DFT results

Compound, Symmetry, System, observed, Functional, Remark, Result
InAl2BN4, #111, under an applied pressure of 5 GPa, -, r2SCAN50, -, calculated E_g^dir 6.402 eV
CsRbGaInO4, #10, -, -, SevenNet-0 (machine-learned potential), -, ΔH_f -1.46 eV per atom
ScHf3Zr2, P-62m, -, -, LDA, -, mean density of states in a window of roughly ±0.2 eV centred on E_F 0.699 states/eV per atom
SrPd4Ag, #216, -, -, PBEsol, -, ΔH_f -0.30 eV per atom
NbNi2Si2, #69, -, -, PBEsol, -, cell length a 5.052 Å; unit-cell parameter b 5.055 Å; c lattice constant 9.917 Å; theoretical density 6.989 g/cm³; mean NN distance 2.337 Å; average distance from Ni to its 4 nearest neighbors 2.228 Å
ordered W0.5Mo0.5, #227, -, -, HSE06, -, mean density of states in a window of roughly ±0.2 eV centred on E_F 0.341 states/eV per atom
KAuC2, #123, -, -, PET-OMAD-S (machine-learned potential), -, average volume per atom 23.1 Å3/atom
Pb3Ge5, #38, "+2.25% biaxial strain parallel to (010), zero out-of-plane strain", -, WC, -, mean density of states in a window of roughly ±0.2 eV centred on E_F 0.241 states/eV per atom
In3AlN3Sb, #8, -, -, HSE12s+SOC, -, average volume per atom 17.4 Å3/atom
NaLiPd3O4, Imm2, -, -, MACE-MPA-0 (machine-learned potential), -, compression modulus 101 GPa
Ga2O3, Pbcn, -2% uniaxial strain along [001], -, r2SCAN, -, lowest optical phonon frequency at Γ (imaginary shown as negative) 138.5 cm^-1
ScCl3, #221, -, "ScCl3 (D0_5 type, R-3): density = 2.39 g/cm³", r2SCAN, -, theoretical density 2.055 g/cm³; mean NN distance 2.482 Å; cell length a 4.963 Å; average distance from the Cl site to its 2 nearest neighbors 2.482 Å
chalcopyrite MgGeP2, -, -, -, HSE06, -, average volume per atom 22.0 Å3/atom
NbRhSn, #216, -, -, B1WC, -, calculated E_g^dir 1.704 eV
GaAl4N5, Immm, -, -, r2SCAN, -, ΔH_f -1.24 eV per atom
antiperovskite Mn4N, Pm-3m, at 6 GPa, -, MACE-MPA-0 (machine-learned potential), without LO-TO splitting, top zone-centre optical mode 674 cm^-1
VMoC2, R3m, -, -, PBEsol, -, second-order elastic constant C13 221.3 GPa; second-order elastic constant C33 669.3 GPa; second-order elastic constant C44 220.4 GPa; direction-averaged Drude plasma frequency 4.454 eV; intraband plasma energy for polarisation parallel to the basal plane 4.088 eV; Drude ħω_p (c-axis component) 5.108 eV
AuAgIn3Sn, #25, -, -, HSE06, -, lowest optical phonon frequency at Γ (imaginary shown as negative) 48.48 cm^-1
CeZn2GaAl, #44, -, -, PET-OMat-S (machine-learned potential), -, ΔH_f -0.41 eV per atom
Ge4SSeTe2, #160, -, -, PBEsol, doubtful: it relaxed to a cell whose proportions differ from the given one's by over 8%; without LO-TO splitting, top zone-centre optical mode 211 cm^-1
NaLi2BiI6, #146, under biaxial strain of +1.5% in the (0001) plane, -, r2SCAN, -, lattice strain perpendicular to the (0001) planes -1.183 %
CaMgScWO6, #8, -, -, r2SCAN+D3(BJ)-ATM, -, ΔH_f -2.97 eV per atom
AgCN, #183, -, -, MS-PBEl, -, effective mass of electrons 0.34 m_0
LiBiSSe, #160, -, -, PBEsol, -, θ_D^el 240.6 K